{"compound": "Y₂RuTe", "space_group": "R3̄m", "method": "r²SCAN", "lowest optical phonon at the zone centre (negative if imaginary) [cm⁻¹]": 88.12}